Computed values

| crystal | symmetry | theory | result |
|---|---|---|---|
| LiAcNbN3 | C2/c | DFT-r2SCAN | volume 14.0 Å³/atom |
| Rb3La3CeS8 | R-3m | r2SCAN+rVV10 | electron density of states mass 29 m_e; effective density of conduction states at 300 K 3.9e+21 per cm³; distance to the next conduction band 0.15 eV; hole mass 2.4 m_e; hole density of states mass 5.5 m_e; effective density of valence states at 300 K 3.2e+20 per cm³ |